Computed values

r2SCAN gives GeRuTe [P21/c] (at 300 K) a frequency below which heat is carried in 100 nm grains (50%) of 90 cm-1 and a frequency below which heat is carried in 100 nm grains (90%) of 168 cm-1.

r2SCAN gives KNaNdNbO5 [P4/nmm] (at a temperature of 300 K) a frequency below which heat is carried in 100 nm grains (50%) of 60 cm-1 and a frequency below which heat is carried in 100 nm grains (90%) of 384 cm-1.

r2SCAN+rVV10 gives Ge3AsP2 [C2/m] (at a temperature of 600 K) a frequency below which heat is carried in 100 nm grains (50%) of 73 cm-1 and a frequency below which heat is carried in 100 nm grains (90%) of 142 cm-1.

r2SCAN predicts that CuMnHfS4 [Imma] (at a temperature of 600 K) has a frequency below which heat is carried in 100 nm grains (50%) of 44 cm-1 and a frequency below which heat is carried in 100 nm grains (90%) of 154 cm-1.